Al(CH₃)₂Cl adspecies on the Al termination of NiAl(100) / rev-vdW-DF2 / zero-point energy change on adsorption 0 eV / net Bader charge on the adsorbate -1.30 e / work function change on adsorption (one adsorbate per 1.0 nm²) -0.15 eV / highest harmonic wavenumber of the adsorbate 3010 cm-1
CH₃CHCHN(CH₃)CH₃ on the Al/Cu-terminated (101) facet of the θ phase of CuAl₂ / rev-vdW-DF2 / zero-point energy change on adsorption 0.05 eV / net Bader charge on the adsorbate -0.10 e / work function change on adsorption (one adsorbate per 1.41 nm²) -0.91 eV / highest harmonic wavenumber of the adsorbate 3077 cm-1
CH₃CHCHC(CH₃)O adsorbate on Al/Cu-terminated η2-CuAl(001) slab (axes b < c < a) / rev-vdW-DF2 / zero-point energy change on adsorption 0.02 eV / net Bader charge on the adsorbate -1.55 e / work function change on adsorption (one adsorbate per 1.23 nm²) -0.19 eV / highest harmonic wavenumber of the adsorbate 3032 cm-1
Al(Me-amd)(C₂H₅)₂/Ni₂Al₃(10-11) (Al-terminated), Me-amd: N,N'-dimethylacetamidinate / rev-vdW-DF2 / zero-point energy change on adsorption 0.04 eV / net Bader charge on the adsorbate -1.69 e / work function change on adsorption (one adsorbate per 1.93 nm²) -0.14 eV / highest harmonic wavenumber of the adsorbate 3000 cm-1